AgCu2BiSe4 (space group I-42m) by PBEsol → mean atomic volume 24 Å3/atom
cubic chromium germanide (Cr3Ge) (space group #225), +1% isotropic strain within the (111) plane by r2SCAN → DOS near E_F (about ±0.2 eV) 0.620 states/eV per atom, average v_F 2.421 10⁵ m/s, near-E_F spin polarization -93.92 %, maximum site-projected spin moment 2.913 μB, μ_orb of the most magnetic element -0.003 μB, E_strain 1.816 meV per atom